{"compound": "Mg2Hg2ZnTe5 (magnesium mercury zinc telluride)", "space_group": "R3m, no. 160", "method": "DFT (r2SCAN)", "remark": "without LO-TO splitting", "highest-frequency Γ mode without LO–TO splitting [cm⁻¹]": 273}
{"compound": "AlGa3Se2S2", "space_group": "Pm, no. 6", "method": "SCAN+rVV10", "conduction-band effective mass [m₀]": 0.32}